First-principles data

Task: estimate the r²SCAN+rVV10 result for orthorhombic CdP2(100)/orthorhombic Bi2MoO6(100).
Answer: work of separation 0.65 J/m², shortest distance across 2.22 Å and interface dipole -0.21 eV

Task: estimate the r²SCAN+rVV10 result for cubic LaPb3(100)/tetragonal Nb4N5(001).
Answer: work of separation 1.97 J/m², shortest distance across 2.53 Å and contact potential 0.21 eV